Computed values

At the r2SCAN level, cleavage on the (01-12) plane of SiC [P63mc] (4H polytype, a corrugated cut whose sides interlock by 0.10 Å, with C outermost on one side and Si on the other) shows a density of broken bonds of 17.1 per nm² and a longitudinal elastic stiffness along the plane's normal of 485 GPa. At the r2SCAN level, cleavage on the (10-10) plane of rhombohedral lithium metaniobate [R3c, #161] (LiNbO3-type structure, a corrugated cut whose sides interlock by 0.24 Å, with O outermost on one side and Li and O on the other) shows a density of broken bonds of 25.2 per nm² and a longitudinal elastic stiffness along the plane's normal of 210 GPa.